Simulation summary

crystal  space group  case  theory  remark  result
Hf4TiC5  I4/m  Sc substituting for Ti, 1 in 4  optPBE-vdW  -  DOS within ~0.4 eV of E_F 0.166 states/eV per atom
Ta4NbMo3  Pmmm  -  TM  -  DOS within ~0.4 eV of E_F 0.959 states/eV per atom
Hf3InN  Cmcm, #63  neutral Va_In, 30-atom host supercell  r2SCAN  -  DOS within ~0.4 eV of E_F 0.514 states/eV per atom
Ag4AuSnBiSb  I212121, #24  -  r2SCAN+rVV10  -  DOS within ~0.4 eV of E_F 0.337 states/eV per atom
Co5Sn7  I4mm, #107  Ru_Co (9-fold site), 1 out of 15  MS1  -  DOS within ~0.4 eV of E_F 0.578 states/eV per atom
Sr3SbO6  R-3, #148  K_Sr (site 1 of 2), 1 out of 12  PBEsol  doubtful: the average over energy may be far from the value at the Fermi level itself, and can even change the other way  DOS within ~0.4 eV of E_F 0.863 states/eV per atom
NiAlSn  F-43m, #216  -  r2SCAN  -  DOS within ~0.4 eV of E_F 0.315 states/eV per atom
MgRh2Al  Fm-3m, #225  -  MS-B86bl  doubtful  DOS within ~0.4 eV of E_F 0.323 states/eV per atom
Cr4ZnC2P  P-6m2, #187  Cd_Zn, 1 out of 4  HSE06  -  DOS within ~0.4 eV of E_F 0.399 states/eV per atom; spin polarization near the Fermi level 0.99 %; total spin moment per cell 42.04 μ_B; maximum site-projected spin moment 2.606 μ_B
BaGe3  I4/mmm  neutral C interstitial, 32-atom cell  PBEsol  -  DOS within ~0.4 eV of E_F 0.383 states/eV per atom
Co3PtAl4  P4/mmm  Zn substituting for Al, 1 in 16  BEEF-vdW  -  DOS within ~0.4 eV of E_F 0.491 states/eV per atom
HfZr6C2N5  Imm2, #44  -  r2SCAN  -  DOS within ~0.4 eV of E_F 0.270 states/eV per atom
HfFe6Ga6  Immm, #71  neutral Hf_Fe (site 2 of 2), 26-atom host supercell  HSEsol  -  DOS within ~0.4 eV of E_F 0.311 states/eV per atom; spin polarization near the Fermi level -12.56 %; total spin moment per cell 25.9 μ_B; maximum site-projected spin moment 2.920 μ_B
ScPdCuSn  F-43m  neutral H interstitial, 32-atom cell  HSE06  -  DOS within ~0.4 eV of E_F 0.225 states/eV per atom
δ-Ni2Al3  P-3m1  -  rMS-RPBEl  -  DOS within ~0.4 eV of E_F 0.283 states/eV per atom
YTi2Al4  I4/mmm, #139  neutral N_i, 28-atom host supercell  LDA  -  DOS within ~0.4 eV of E_F 0.800 states/eV per atom
Ta2Nb2TiC5  R3m, #160  Hf_Nb (site 2 of 2), 1 out of 8  HSE06  -  DOS within ~0.4 eV of E_F 0.259 states/eV per atom
Ta4N5  I4/m, #87  Fe_Ta, 1 out of 16  HSE06  -  DOS within ~0.4 eV of E_F 0.141 states/eV per atom; spin polarization near the Fermi level -4.80 %; total spin moment per cell 3.464 μ_B; maximum site-projected spin moment 3.423 μ_B
CaPdAlSi2  I-4m2, #119  Ga_Si, 1 out of 18  r2SCAN+SOC  -  DOS within ~0.4 eV of E_F 0.202 states/eV per atom
Hf6IrSb2  P31m  -  r2SCAN  -  DOS within ~0.4 eV of E_F 0.566 states/eV per atom
V3Pt2  Fmmm, #69  -  PBEsol  -  DOS within ~0.4 eV of E_F 0.876 states/eV per atom
PtPd2Ge4  R-3m, #166  -  HSE06  -  DOS within ~0.4 eV of E_F 0.293 states/eV per atom
Sc3In2Al  P4/mmm, #123  Ge_In, 1 out of 8  PBEsol  -  DOS within ~0.4 eV of E_F 0.834 states/eV per atom
MgNi6Ge6  P6/mmm, #191  -  HISS  -  DOS within ~0.4 eV of E_F 0.309 states/eV per atom